HSE06 run on CuAu-I ordered InGaAs2, palladium replacing gallium, total magnetic moment 0 μB for q = +1 and 1 μB for q = 0 (remark: such values missed their lab check) finished: reorganization energy in charge state +1, from the optimized geometry of charge state 0 = 0.05 eV, SHR in charge state +1, from the geometry of charge state 0 = 3.3, ħΩ (charge +1, +1/0 configuration coordinate) = 12 meV, reorganization energy in charge state 0, from the optimized geometry of charge state +1 = 0.06 eV, SHR in charge state 0, from the geometry of charge state +1 = 3.6, ħΩ (charge 0, +1/0 configuration coordinate) = 14 meV
DD-r2SCAN run on beta-SiC, rhodium replacing silicon, total magnetic moment 0 μB for q = +1 and 1 μB for q = 0 (remark: such values missed their lab check) finished: reorganization energy in charge state +1, from the optimized geometry of charge state 0 = 0.31 eV, SHR in charge state +1, from the geometry of charge state 0 = 4.5, ħΩ (charge +1, +1/0 configuration coordinate) = 60 meV, reorganization energy in charge state 0, from the optimized geometry of charge state +1 = 0.30 eV, SHR in charge state 0, from the geometry of charge state +1 = 4.2, ħΩ (charge 0, +1/0 configuration coordinate) = 63 meV
HSE06 run on beta-Si3N4, interstitial hydrogen atom next to titanium replacing silicon, total magnetic moment 0 μB for q = -1 and 1 μB for q = -2 (remark: such values missed their lab check) finished: reorganization energy in charge state -1, from the optimized geometry of charge state -2 = 0.78 eV, SHR in charge state -1, from the geometry of charge state -2 = 11, ħΩ (charge -1, -1/-2 configuration coordinate) = 59 meV, reorganization energy in charge state -2, from the optimized geometry of charge state -1 = 0.77 eV, SHR in charge state -2, from the geometry of charge state -1 = 11, ħΩ (charge -2, -1/-2 configuration coordinate) = 57 meV
r²SCAN run on α-Al2O3 [R-3c, rhombohedral], technetium replacing aluminum, total magnetic moment 3 μB for q = +1 and 2 μB for q = 0 (remark: such values missed their lab check) finished: reorganization energy in charge state +1, from the optimized geometry of charge state 0 = 1.02 eV, SHR in charge state +1, from the geometry of charge state 0 = 11, ħΩ (charge +1, +1/0 configuration coordinate) = 81 meV, reorganization energy in charge state 0, from the optimized geometry of charge state +1 = 1.02 eV, SHR in charge state 0, from the geometry of charge state +1 = 11, ħΩ (charge 0, +1/0 configuration coordinate) = 80 meV
r²SCAN run on HfZrO4 [Pc, monoclinic], missing zirconium atom next to a missing oxygen atom, O site, CN = 1 Hf + 2 Zr, ⟨d⟩ = 2.11 Å, M = 0 μB (q = 0) and 1 μB (q = -1) (remark: one charge is never the lowest (negative U); from an extrapolated curve; such values missed their lab check) finished: reorganization energy in charge state 0, from the optimized geometry of charge state -1 = 4.59 eV, SHR in charge state 0, from the geometry of charge state -1 = 69
r²SCAN run on Si, silicon self-interstitial next to a substitutional bismuth impurity, total magnetic moment 0 μB for q = +3 and 1 μB for q = +2 (remark: one charge is never the lowest (negative U); the pair isn't bound at some charges; such values missed their lab check) finished: reorganization energy in charge state +3, from the optimized geometry of charge state +2 = 0.32 eV, SHR in charge state +3, from the geometry of charge state +2 = 17, ħΩ (charge +3, +3/+2 configuration coordinate) = 19 meV, reorganization energy in charge state +2, from the optimized geometry of charge state +3 = 0.13 eV, SHR in charge state +2, from the geometry of charge state +3 = 7.1, ħΩ (charge +2, +3/+2 configuration coordinate) = 18 meV
r²SCAN run on MgO, technetium replacing magnesium, total magnetic moment 1 μB for q = 0 and 0 μB for q = -1 (remark: such values missed their lab check) finished: reorganization energy in charge state 0, from the optimized geometry of charge state -1 = 1.14 eV, SHR in charge state 0, from the geometry of charge state -1 = 15, ħΩ (charge 0, 0/-1 configuration coordinate) = 72 meV, reorganization energy in charge state -1, from the optimized geometry of charge state 0 = 1.17 eV, SHR in charge state -1, from the geometry of charge state 0 = 15, ħΩ (charge -1, 0/-1 configuration coordinate) = 71 meV
HISS run on baddeleyite (ZrO2), silver replacing zirconium, total magnetic moment 1 μB for q = -2 and 0 μB for q = -3 (remark: such values missed their lab check) finished: reorganization energy in charge state -2, from the optimized geometry of charge state -3 = 1.24 eV, SHR in charge state -2, from the geometry of charge state -3 = 48, ħΩ (charge -2, -2/-3 configuration coordinate) = 21 meV, reorganization energy in charge state -3, from the optimized geometry of charge state -2 = 1.39 eV, SHR in charge state -3, from the geometry of charge state -2 = 58, ħΩ (charge -3, -2/-3 configuration coordinate) = 21 meV
DD-r2SCAN run on GaN, interstitial hydrogen atom next to tin replacing gallium, net spin moment: 0 μB for charge +2, 1 μB for charge +1, metastable defect configuration for charge +2 (remark: one charge is never the lowest (negative U); the pair isn't bound at some charges; such values missed their lab check) finished: reorganization energy in charge state +2, from the optimized geometry of charge state +1 = 1.46 eV
HISS run on rhombohedral LaAlO3 [R-3c, rhombohedral], cobalt replacing aluminum, total magnetic moment 3 μB for q = -1 and 2 μB for q = -2 (remark: such values missed their lab check) finished: reorganization energy in charge state -1, from the optimized geometry of charge state -2 = 1.05 eV, SHR in charge state -1, from the geometry of charge state -2 = 25, ħΩ (charge -1, -1/-2 configuration coordinate) = 35 meV, reorganization energy in charge state -2, from the optimized geometry of charge state -1 = 1.01 eV, SHR in charge state -2, from the geometry of charge state -1 = 24, ħΩ (charge -2, -1/-2 configuration coordinate) = 34 meV
HSE06 run on α-quartz SiO2 [P3221], F on O's site next to a vacancy of O, net spin 1 μB at charge +2 and 0 μB at charge +1, in a metastable form at charge +2 (remark: one charge is never the lowest (negative U); the pair isn't bound at some charges; from an extrapolated curve; such values missed their lab check) finished: reorganization energy in charge state +2, from the optimized geometry of charge state +1 = 1.88 eV, SHR in charge state +2, from the geometry of charge state +1 = 65
HISS run on c-BN, iron replacing boron, net spin moment: 4 μB for charge +1, 5 μB for charge 0, metastable defect configuration for charge +1 (remark: a lower electronic state was found; such values missed their lab check) finished: reorganization energy in charge state +1, from the optimized geometry of charge state 0 = 0.43 eV, SHR in charge state +1, from the geometry of charge state 0 = 3.9, ħΩ (charge +1, +1/0 configuration coordinate) = 92 meV, reorganization energy in charge state 0, from the optimized geometry of charge state +1 = 0.48 eV, SHR in charge state 0, from the geometry of charge state +1 = 4.2, ħΩ (charge 0, +1/0 configuration coordinate) = 102 meV
HISS run on AlN, antisite aluminum on the nitrogen sublattice, net spin moment: 1 μB for charge +3, 0 μB for charge +2, metastable defect configuration for charge +2 (remark: one charge is never the lowest (negative U); such values missed their lab check) finished: reorganization energy in charge state +3, from the optimized geometry of charge state +2 = 0.90 eV, SHR in charge state +3, from the geometry of charge state +2 = 18, ħΩ (charge +3, +3/+2 configuration coordinate) = 44 meV, reorganization energy in charge state +2, from the optimized geometry of charge state +3 = 0.91 eV, SHR in charge state +2, from the geometry of charge state +3 = 18, ħΩ (charge +2, +3/+2 configuration coordinate) = 45 meV
DD-r2SCAN run on zircon-type ZrSiO4, nitrogen replacing oxygen, total magnetic moment 1 μB for q = +4 and 2 μB for q = +3 (remark: it has rearranged away from the named sites; the same atoms are lower as another defect; one charge is never the lowest (negative U); such values missed their lab check) finished: reorganization energy in charge state +3, from the optimized geometry of charge state +4 = 0.48 eV
HISS run on A-type La2O3, carbon replacing lanthanum, total magnetic moment 0 μB for q = +1 and 1 μB for q = 0 (remark: one charge is never the lowest (negative U); such values missed their lab check) finished: reorganization energy in charge state +1, from the optimized geometry of charge state 0 = 1.16 eV, SHR in charge state +1, from the geometry of charge state 0 = 39, ħΩ (charge +1, +1/0 configuration coordinate) = 25 meV, ħΩ (charge 0, +1/0 configuration coordinate) = 25 meV
r²SCAN run on β-Ga2O3 [C2/m, monoclinic], oxygen self-interstitial next to an interstitial hydrogen atom, total magnetic moment 0 μB for q = +1 and 1 μB for q = 0 (remark: a lower electronic state was found; one charge is never the lowest (negative U); from an extrapolated curve; such values missed their lab check) finished: reorganization energy in charge state 0, from the optimized geometry of charge state +1 = 4.84 eV